{"formula": "wurtzite aluminum nitride", "sg": "P63mc, #186", "case": "Ge-S pair (Ge_Al–S_N), charge +1, spin 1/2, about Cs symmetry, nucleus: Al with 4 N at 1.88 to 1.92 Å, 2.67 Å from the atom with the most spin, mean of 2 alike", "xc": "PBEsol on HSE06 geometries", "remark": "this charge is never the stable one; the isotropic part lacks core polarization", "isotropic ²⁷Al hyperfine coupling a [MHz]": -6.08, "axial ²⁷Al hyperfine coupling b (A∥ = a + 2b) [MHz]": 2.88}
{"formula": "F-43m SiGe host with oxygen incorporated at 1.56% of the germanium lattice positions (3.7×10²⁰ cm⁻³)", "case": "ordered alloy, periodic array of neutral dopants, at the undoped r2SCAN lattice, site symmetry mm2, no spin-orbit coupling", "xc": "r2SCAN", "remark": "not checked against measurements", "calculated mean energy of the impurity band in the gap (above the valence band edge) [eV]": 0.47, "calculated bottom of the impurity band in the gap (above the valence band edge) [eV]": 0.27, "calculated top of the impurity band in the gap (above the valence band edge) [eV]": 0.70, "filling of the impurity band in the gap [%]": 0.0, "share on O of the impurity band in the gap [%]": 1, "share on O's neighbors of the impurity band in the gap [%]": 39}
{"formula": "single In adatom on Si(100)-(2×1), with one OH and one H on each dimer, and every OH on the same side of the row", "xc": "transition-state theory on rev-vdW-DF2 with r²SCAN+rVV10's prefactor", "remark": "the same calculation in r2SCAN+rVV10 missed its lab check on barriers", "rate per path of hopping in the easiest direction (25 °C) [s⁻¹]": 270, "rate per path of hopping in the easiest direction (100 °C) [s⁻¹]": 24000, "rate per path of hopping in the easiest direction (250 °C) [s⁻¹]": 4.1e+06, "rate per path of hopping in the easiest direction (400 °C) [s⁻¹]": 7.1e+07}
{"formula": "interface model of monoclinic HfO2(001) on a-SiO2", "case": "Hf atom (bonded to 1 H at 2.06 Å and 7 O at 2.08 to 2.48 Å; bonded to the added H; 4.0 Å into the monoclinic HfO2 from the interface) at interstitial H (charge -1; 4.2 Å into the monoclinic HfO2 from the interface) in a stack", "xc": "r²SCAN ΔSCF on HSE06 geometries", "remark": "atoms' shifts narrowly missed their lab check; one small model of the interface; the frozen core made Hf's shifts 21% too large in test molecules", "core-level Hf 4f binding-energy shift (relative to the mean line inside the monoclinic HfO2 without the defect) [eV]": -0.25}
{"formula": "amorphous In-Ga-Zn oxide (In:Ga:Zn = 2:1:3)", "case": "O atom (bonded to 4 In and 1 Zn; 3.00 Å from the defect) at an O vacancy with one H 2.2 Å away (charge -1; as H on metal; the missing O was bonded to 1 Ga and 2 Zn; the metals nearest to the vacant site are In at 1.6 Å, In at 1.8 Å, Ga at 2.5 Å, Zn at 2.6 Å and Zn at 3.2 Å)", "xc": "r2SCAN", "remark": "such values missed their lab check; a learned potential made the glass; the structure isn't a minimum in HSE06; metals trap two of the electrons, and in HSE06 such forms are almost never as stable as charge +1; includes a lasting rearrangement of the glass", "quadrupole coupling C_Q of ¹⁷O [MHz]": -1.05, "field-gradient asymmetry η": 0.72}
{"formula": "rutile stannic oxide", "sg": "P42/mnm, #136", "case": "S substitutional on O (S_O), defect charge q = 0, orientation-averaged", "xc": "HSE06 (partly with r²SCAN force constants) + T-matrix and Boltzmann transport", "remark": "the same calculation in r2SCAN missed its lab check", "threshold defect concentration (lowering the lattice thermal conductivity at 300 K by 10%) [cm⁻³]": 3.2e+19, "threshold defect concentration (lowering the lattice thermal conductivity at 300 K by 50%) [cm⁻³]": 5.2e+20}
{"formula": "a-In-Ga-O (cation ratio In:Ga = 2:1)", "case": "Ga atom (bonded to 4 O; 2.70 Å from the defect) at interstitial H (charge +1; as a hydroxyl; nearest metals In at 2.3 Å, Ga at 2.4 Å, Ga at 2.7 Å, In at 3.0 Å and In at 3.2 Å)", "xc": "LAK on r²SCAN geometries", "remark": "such values missed their lab check; a learned potential made the glass", "quadrupole coupling C_Q of ⁷¹Ga [MHz]": -19.3}
{"formula": "CHCHCH adsorbed on Ni-terminated δ-Ni2Si(100) (axes b < a < c) precovered with 15.3 Si per nm²", "case": "1.05 nm² cell", "xc": "optB88-vdW//rev-vdW-DF2", "remark": "the same calculation in rev-vdW-DF2 missed its lab check on clean surfaces", "formation energy (against CH4(g) and H2(g)) [eV]": 2.92, "change in adsorption energy from the clean surface (positive if weaker) [eV]": -0.30}
{"formula": "gaseous As(SiMe3)Cl2", "case": "name: dichloro(trimethylsilyl)arsine", "xc": "binary-encounter-Bethe (BEB) theory on G0W0 levels//ωB97X-D3(BJ)", "remark": "not checked against measurements", "electron-impact ionization rate coefficient (Maxwellian electrons, kT = 2 eV) [m³/s]": 6.6e-16, "electron-impact ionization rate coefficient (Maxwellian electrons, kT = 3 eV) [m³/s]": 5.4e-15, "electron-impact ionization rate coefficient (Maxwellian electrons, kT = 5 eV) [m³/s]": 3.5e-14, "electron-impact ionization rate coefficient (Maxwellian electrons, kT = 10 eV) [m³/s]": 1.8e-13}
{"formula": "InGaZnO4 (amorphous, surface OH: 6.9 nm⁻²)", "case": "band of the twist of SiH2 bonded to two O (mixed with the torsion of OH bonded to Si; one mode per cell) at the reacting site after the step O-SiH2(NEt2)* + H2O → O-SiH2(OH)* + HNEt2 (earlier: SiH2(NEt2)2 binds at O-H and loses NEt2 as HNEt2), 1.2 nm² supercell", "xc": "r²SCAN+rVV10", "remark": "one small patch, and a learned potential made the glass; the product may have lower forms", "share of the named motion in the band [%]": 60}
{"formula": "diffusion of the pair of substitutional S and a vacancy on Al sites along the coincidence interface of Al3Sc(111) with Si-terminated 3C-SiC(111)", "case": "matched at 4:13 surface cells, rotated by 13.9°, SiC strained by 4.1% and 4.1%", "xc": "RPBE", "remark": "the same calculation in r2SCAN missed its lab check; an idealized interface; a lower path may exist", "migration barrier (along [10-1]) [eV]": 1.73, "migration barrier (along [-12-1]) [eV]": 1.73, "migration barrier in the easiest direction minus the bulk's [eV]": 0.50, "migration barrier in the easiest direction minus the bulk's, plus the segregation energy [eV]": -1.34}
{"formula": "CH3 adsorbed on Al-terminated γ-TiAl(110) precovered with 4.4 N(CH3)2 per nm²", "case": "1.37 nm² surface supercell", "xc": "RPBE//rev-vdW-DF2", "remark": "the same calculation in rev-vdW-DF2 missed its lab check on clean surfaces", "adsorption energy (negative if bound) [eV]": -0.98, "change in adsorption energy from the clean surface (positive if weaker) [eV]": 0.59}
{"formula": "C", "sg": "Fd-3m", "case": "B on C's site next to interstitial C, charge 0, spin 1/2, about Cs symmetry, nucleus: C with 4 C at 1.49 to 1.56 Å, 2.13 Å from the atom with the most spin, mean of 2 alike", "xc": "r²SCAN on HSE06 geometries", "remark": "in a test radical the isotropic part was over 25% off the all-electron value", "isotropic ¹³C hyperfine coupling a [MHz]": 50.4, "axial ¹³C hyperfine coupling b (A∥ = a + 2b) [MHz]": 4.29}
{"formula": "β-Si3N4(0001) carrying 6.0 nm⁻² Cl and 6.0 nm⁻² NH", "case": "recoil ejection of SiCl from the surface, single-trajectory MD, 33.22 eV recoil of the whole SiCl group along the outward surface normal, 3 Si-N bonds to the surface, Si 1.80 Å below the highest atom, 1.50 nm² cell, 0 K, departing fragment including ligands taken along by the kicked atoms and excluding any that broke off", "xc": "r²SCAN molecular dynamics", "kinetic energy of the departing fragment along the normal (at 43.42 fs) [eV]": 14.97, "kinetic energy of the departing fragment along the normal (at 50.99 fs) [eV]": 13.51, "kinetic energy of the departing fragment along the normal (at 58.83 fs) [eV]": 12.48, "kinetic energy of the departing fragment along the normal (at 101.38 fs) [eV]": 1.29, "kinetic energy of the departing fragment along the normal (at 119.38 fs) [eV]": 1.11}
{"formula": "reaction Rh(C2H4)2(Cp)* → Rh(cyclo[CCHCHCHCH])(C2H4)2* + H* on Rh(211) precovered with 7.9 O per nm²", "case": "1.78 nm² surface supercell", "xc": "harmonic transition-state theory on optB88-vdW//rev-vdW-DF2", "remark": "the same calculation in rev-vdW-DF2 missed its lab check on clean surfaces' barriers; the barrier may be too high, as the path starts above the reactants' lowest state; may be too fast, as any rise to the separated fragments isn't counted", "log10 of the reaction probability per collision from the gas (300 °C, if the layer doesn't block it)": -6.4}
{"formula": "a-SiO2 with F at an areal density of 4.1 × 10¹⁴ cm⁻²", "case": "etch step (*O)3SiF + FNO(g) → (*O)2SiF2 + *ONO (FNO breaking the Si-O back bond), Si center, neighbors before reaction F (1.56 Å), O (1.61 Å), O (1.62 Å) and O (1.64 Å), scission of the 1.64 Å bond, 1.45 nm² cell", "xc": "r²SCAN+rVV10", "remark": "one patch of a glass that a learned potential made; one site of one small amorphous model; the surface is metastable, as it has a lower form; so low a frequency is only rough", "lower bound on the transition state's imaginary frequency [cm-1]": 95}